DFT results

formula & space group & system & theory & remark & result \\
\hline
ordered Hf$_{0.5}$Zr$_{0.5}$O$_2$ & Pc & neutral O monovacancy (site 2 of 4), relative to the pure elements, supercell of 24 atoms & MACE-MPA-0 (machine-learned potential) & - & ΔE$_f$ 6.31 eV \\
WMo & Cmmm & (100) surface, 7.9 Å film & GGA-PBE & - & vacuum work function 3.42 eV \\
AlBN$_2$ & Pmc2$_1$ & (010) facet, thickness t = 15.0 Å & GGA-PBEsol & - & average nearest-neighbour interatomic distance 1.656 Å; separation of the film's two opposite outermost atomic planes 13.17 Å; shortest interatomic distance 1.557 Å \\
AlGa$_2$N$_3$ & Imm2 & (100) facet, thickness t = 9.5 Å & r²SCAN & - & E$_{surf}$ 2.20 J/m^2 \\
2-MnP4 & P-1 & Fe substituting for Mn, 16.7% Fe & LDA & - & total spin magnetic moment of the cell 1 μB; maximum site-projected spin moment 0.600 μB \\
LiOH & P4/nmm & sheet, 4 layers & LDA & - & CBM depth below vacuum 1.16 eV \\
Cd$_4$Zn$_2$S$_5$Se & P1 & - & HSE06@PBE & - & calculated max. energy gap near E$_F$ 2.064 eV; calculated HOMO-LUMO energy gap ΔE$_{HL}$ 2.064 eV \\
BaNCSCl & P21/m & (010) surface, 4.6 Å film & GGA-PBEsol & - & ionization potential (IP) 6.49 eV \\
MgCdS2 & R-3m & Ga substituting for Cd, 1 in 7 & r²SCAN & - & lattice constant a 3.761 Å; c-axis lattice parameter 18.47 Å; average of the 6 shortest interatomic distances from the doping site 2.648 Å; relative variation of the volume per atom -0.746 % \\
Sc$_3$In$_2$GaN$_6$ & P2/m & - & GGA-PBE & doubtful: it includes the strain energy of another functional's geometry & mixing energy relative to ScInN$_2$ and ScGaN$_2$ in the P2/m structure 22.04 meV/atom \\
ordered Sn$_{0.5}$Ge$_{0.25}$Si$_{0.25}$ & R3m & (11$\bar{2}$0) facet, film thickness: 4.3 Å, termination: H & MACE-MPA-0 (machine-learned potential) & - & surface energy γ relative to the bulk crystal and gas-phase H$_2$ 0.275 J/m^2 \\
ScAg & - & (110) film, about 10 Å thick, with Li for the outermost Sc & r2SCAN+rVV10 & - & average DOS within approximately ±0.2 eV of the Fermi level 0.469 states/eV per atom \\